Calculated properties

| crystal | space group | system | functional | remark | result |
|---|---|---|---|---|---|
| monoclinic hafnium oxide | P21/c | carbon–lanthanum complex (C_O–La_Hf), O site, CN = 4 (Hf), d_avg = 2.20 Å, M = 0 μB (q = -1), 1 μB (q = -2), metastable at q = -1 | DFT (r2SCAN) | a lower electronic state was found; such energies were too low in their lab check | vertical PL energy, conduction band electron captured by the defect at q = -1 1.90 eV; vertical absorption energy for exciting an electron from the defect at charge -2 to the conduction band 3.46 eV |
| alpha-quartz silica | - | oxygen divacancy (V_O–V_O), total spin moment of 1 μB in the +3 charge state and 0 μB in the +2 charge state, with a metastable structure in the +2 charge state | hybrid DFT (HSE06) | one charge is never the lowest (negative U); an unsure charge correction; such energies were too low in their lab check | vertical PL energy, conduction band electron captured by the defect at q = +3 3.15 eV; vertical absorption energy for exciting an electron from the defect at charge +2 to the conduction band 7.73 eV; vertical optical emission energy, defect to valence band, charge +2 before capture 0.09 eV; vertical absorption energy for exciting a valence band electron to the defect at charge +3 4.67 eV |
| zinc-blende GaAs | F-43m | Ga on As's site next to interstitial H, net spin 1 μB at charge 0 and 0 μB at charge -1 | DD-r2SCAN | such values missed their lab check | vertical PL energy, conduction band electron captured by the defect at q = 0 0.64 eV; vertical absorption energy for exciting an electron from the defect at charge -1 to the conduction band 1.05 eV; vertical optical emission energy, defect to valence band, charge -1 before capture 0.29 eV; vertical absorption energy for exciting a valence band electron to the defect at charge 0 0.70 eV |
| beta-silicon nitride | - | magnesium–titanium complex (Mg_Si–Ti_Si), net magnetization 0 μB (q = -2), 1 μB (q = -3) | hybrid DFT (HSE06) | the pair isn't bound at some charges; such energies were too low in their lab check | vertical PL energy, conduction band electron captured by the defect at q = -2 0.09 eV; vertical absorption energy for exciting an electron from the defect at charge -3 to the conduction band 1.57 eV; vertical optical emission energy, defect to valence band, charge -3 before capture 4.19 eV; vertical absorption energy for exciting a valence band electron to the defect at charge -2 5.67 eV |
| C | Fd-3m | Cl on C's site, net spin 1 μB at charge +2 and 2 μB at charge +1 | DD-r2SCAN | the spin is unsure; such values missed their lab check | vertical PL energy, conduction band electron captured by the defect at q = +2 3.61 eV; vertical absorption energy for exciting an electron from the defect at charge +1 to the conduction band 4.93 eV; vertical optical emission energy, defect to valence band, charge +1 before capture 0.66 eV; vertical absorption energy for exciting a valence band electron to the defect at charge +2 1.98 eV |
| silicon | - | sulfur–tellurium complex (S_Si–Te_Si), net magnetization 1 μB (q = +1), 0 μB (q = 0) | hybrid DFT (HSE06) | depends on the cell's size; such energies were too low in their lab check | vertical PL energy, conduction band electron captured by the defect at q = +1 0.06 eV; vertical absorption energy for exciting an electron from the defect at charge 0 to the conduction band 0.08 eV; vertical optical emission energy, defect to valence band, charge 0 before capture 1.05 eV; vertical absorption energy for exciting a valence band electron to the defect at charge +1 1.07 eV |
| ordered Hf0.5Zr0.5O2 | Pc | nitrogen on the oxygen site (N_O), O site, CN = 2 Hf + 2 Zr, ⟨d⟩ = 2.19 Å, M = 1 μB (q = 0) and 0 μB (q = -1), metastable geometry for q = 0 | DFT (r2SCAN) | one charge is never the lowest (negative U); such energies were too low in their lab check | vertical PL energy, conduction band electron captured by the defect at q = 0 2.45 eV |
| aluminum nitride | - | silicon–vacancy complex (Si_Al–V_N), net magnetization 0 μB (q = 0), 1 μB (q = -1) | DD-r2SCAN | a lower electronic state was found; such values missed their lab check | vertical PL energy, conduction band electron captured by the defect at q = 0 0.58 eV; vertical absorption energy for exciting an electron from the defect at charge -1 to the conduction band 2.26 eV; vertical optical emission energy, defect to valence band, charge -1 before capture 4.39 eV; vertical absorption energy for exciting a valence band electron to the defect at charge 0 6.07 eV |
| baddeleyite (zirconia) | - | gold on the zirconium site (Au_Zr), total spin moment of 1 μB in the +2 charge state and 0 μB in the +1 charge state, with a metastable structure in the +1 charge state | DFT (r2SCAN) | one charge would lose its carrier to a band; such energies were too low in their lab check | vertical PL energy, conduction band electron captured by the defect at q = +2 3.49 eV |
| theta-alumina | - | nitrogen on the oxygen site (N_O), O site, CN = 3 (Al), d_avg = 1.83 Å, M = 1 μB (q = +2), 0 μB (q = +1), metastable at q = +1 | hybrid DFT (HSE06) | such energies were too low in their lab check | vertical PL energy, conduction band electron captured by the defect at q = +2 3.13 eV; vertical absorption energy for exciting a valence band electron to the defect at charge +2 3.45 eV |
| 4H-silicon carbide | P63mc | nitrogen–vacancy complex (N_C–V_C), hexagonal and quasi-cubic C sites, net spin 0 μB at charge +1 and 1 μB at charge 0, metastable configuration at charge 0 | DFT (r2SCAN) | such energies were too low in their lab check | vertical PL energy, conduction band electron captured by the defect at q = +1 0.31 eV; vertical absorption energy for exciting an electron from the defect at charge 0 to the conduction band 1.53 eV; vertical optical emission energy, defect to valence band, charge 0 before capture 1.08 eV; vertical absorption energy for exciting a valence band electron to the defect at charge +1 2.29 eV |
| β-gallium oxide | - | molybdenum on the gallium site (Mo_Ga), Ga site, CN = 6 (O), d_avg = 2.00 Å, M = 0 μB (q = +3), 1 μB (q = +2), metastable at q = +3 | hybrid DFT (HSE06) | the host also self-traps holes; such energies were too low in their lab check | vertical optical emission energy, defect to valence band, charge +2 before capture 0.08 eV; vertical absorption energy for exciting a valence band electron to the defect at charge +3 2.27 eV |
| MgO | Fm-3m | Os on Mg's site, net spin 1 μB at charge +1 and 0 μB at charge 0 | HISS | such values missed their lab check | vertical PL energy, conduction band electron captured by the defect at q = +1 2.33 eV; vertical absorption energy for exciting an electron from the defect at charge 0 to the conduction band 4.84 eV; vertical optical emission energy, defect to valence band, charge 0 before capture 2.97 eV; vertical absorption energy for exciting a valence band electron to the defect at charge +1 5.48 eV |
| anatase titanium dioxide | - | manganese on the titanium site (Mn_Ti), net magnetization 4 μB (q = -1), 5 μB (q = -2) | HISS | the host also self-traps holes; such values missed their lab check | vertical optical emission energy, defect to valence band, charge -2 before capture 2.12 eV |
| rutile germanium dioxide | - | technetium on the germanium site (Tc_Ge), net magnetization 1 μB (q = +2), 2 μB (q = +1) | hybrid DFT (HSE06) | such energies were too low in their lab check | vertical PL energy, conduction band electron captured by the defect at q = +2 2.42 eV; vertical absorption energy for exciting a valence band electron to the defect at charge +2 1.36 eV |
| hexagonal lanthanum oxide | - | titanium on the lanthanum site (Ti_La), total spin moment of 1 μB in the 0 charge state and 0 μB in the -1 charge state, with a metastable structure in the -1 charge state | DD-r2SCAN | a lower electronic state was found; the host also self-traps holes; such values missed their lab check | vertical optical emission energy, defect to valence band, charge -1 before capture 4.39 eV |